## the reaction WF6* + SiCl3* → WF5* + SiCl3F* on Si-terminated tetragonal WSi2(112)
optB88-vdW//rev-vdW-DF2 results
remark: this method puts whole depositions too far uphill
reaction energy (each species adsorbed separately): 0.06 eV

## CH3CH2CH3* → CH3CH2CH2* + H* on Ru(0001)
rev-vdW-DF2 results
remark: not checked against measurements
reaction energy (each species adsorbed separately): -0.27 eV

## the reaction Nb(N(CH3)2)5* → Nb(N(CH3)2)4* + N(CH3)2* on Si-terminated NbSi2(10-12)
r²SCAN+rVV10//rev-vdW-DF2 results
remark: this method puts whole depositions too far uphill
reaction energy (each species adsorbed separately): -2.75 eV

## CH3N(C)CH3(a) → N(CH3)2(a) + C(a), NiAl(110), Al/Ni termination
optB88-vdW//rev-vdW-DF2 results
remark: not checked against measurements
reaction energy (each species adsorbed separately): 0.12 eV

## CH2OH(ads) → CHOH(ads) + H(ads) on Al3Sc(111) with mixed Al/Sc termination
r²SCAN+rVV10//rev-vdW-DF2 results
remark: not checked against measurements
reaction energy (each species adsorbed separately): -0.17 eV

## hydrogen-terminated silicon (111) with one Si-H bond per top-layer atom, etch step (*Si)GeH(OH)2 → *Si(OH) + GeH(OH)(g) (GeH(OH) leaving), simulation cell of 1.15 nm²
HSE06-D3(BJ)//r²SCAN+rVV10 with a ωB97M-V cluster correction results
remark: r2SCAN+rVV10 missed its lab check on desorption
reaction energy (to the separated products): 1.05 eV

## methyl-functionalized amorphous SiO2 (model of SiOCH) with 2.8 Si-CH3/nm² and 1.4 OH/nm², reaction O-H* + SiPh(OMe)3 → O-SiPh(OMe)2* + MeOH (SiPh(OMe)3 = trimethoxy(phenyl)silane), A = 1.45 nm² per cell
rev-vdW-DF2//r²SCAN+rVV10 results
remark: not checked against measurements; one patch of a glass that a learned potential made; the slab may have a lower form
reaction energy (from the separated reactants to the adsorbed products): -0.91 eV
reaction energy (from the separated reactants to the separated products): -0.51 eV
reaction energy (from the separated reactants to the separated products, with the surface annealed): -0.67 eV
desorption energy of the gaseous product: 0.40 eV

## dissociation of adsorbed RuF4 into adsorbed RuF3 and adsorbed F on the Ru/Si-terminated (110) surface of CsCl-type RuSi
RPBE//rev-vdW-DF2 results
remark: this method puts whole depositions too far uphill
reaction energy (each species adsorbed separately): -0.82 eV

## reaction of adsorbed TiCl4 with adsorbed AlH3 to give adsorbed AlH3Cl and adsorbed TiCl3 on Al-terminated γ-TiAl(110)
RPBE//rev-vdW-DF2 results
remark: this method puts whole depositions too far uphill; a bond is so stretched that an adsorbate may be little more than its pieces; may include the slab's own magnetism
reaction energy (each species adsorbed separately): -0.34 eV

## SiCl3I* → SiCl3* + I* on Si-terminated TiSi(210) (b < c < a)
RPBE//rev-vdW-DF2 results
remark: not checked against measurements
reaction energy (each species adsorbed separately): -1.09 eV

## Ge(100)-(2×1), with one F on each dimer atom, etch step (*Ge)GeF3 + HF(g) → *GeH + GeF4(g) (HF breaking the last Ge-Ge back bond; once the site has reacted with 2 F2), 1.28 nm² cell
r²SCAN+rVV10 results
remark: not checked against measurements; may include the relief of strain in an etched pit
reaction energy (from the separated reactants to the separated products): 0.46 eV

## CCHCHCHC* → CCHCCHC* + H* on Ni(111)
r²SCAN+rVV10//rev-vdW-DF2 results
remark: not checked against measurements
reaction energy (each species adsorbed separately): 0.57 eV

## bare a-HfO2, reaction [C2H6N]* + HfCl4 → Cl* + [C2H6N]HfCl3* at a full inhibitor layer of (dimethylamino)trimethylsilane (bound by SiMe3(NMe2) → SiC3H9* + C2H6N*; 0.8 per nm²), A = 1.19 nm² per cell
optB88-vdW//r²SCAN+rVV10 results
remark: not checked against measurements; one patch of a glass that a learned potential made; other bonds change too
reaction energy (from the separated reactants to the separated products): -0.22 eV

## the reaction Ir(CH2CHCH2)(CO)* → Ir(CO)* + CH2CHCH2* on Ir(211)
rev-vdW-DF2 results
remark: this method puts whole depositions too far uphill
reaction energy (each species adsorbed separately): -0.40 eV

## the reaction TiN* → Ti* + N* on N/Ti-terminated TiN(100)
RPBE//rev-vdW-DF2 results
remark: this method puts whole depositions too far uphill
reaction energy (each species adsorbed separately): 3.13 eV

## vitreous La2Si2O7, reaction La-O + H2O → La-OH + H-O of one molecule with one La-O bond, one bond selected for low ETS, r = 2.16 Å, CN(attacked La) = 6 O, CN(leaving O) = 3 La, θ(La–O–La) = 127° and 138° relative to the bond
r²SCAN on r²SCAN+rVV10 geometries results
remark: the same calculation in r2SCAN+rVV10 missed its lab check on reaction energies; a learned potential made the glass; other bonds change too; the search is unsure in glasses with a metal; the attacked bond doesn't fully break
reaction energy (from the free gas and the empty glass, negative if favourable): -0.82 eV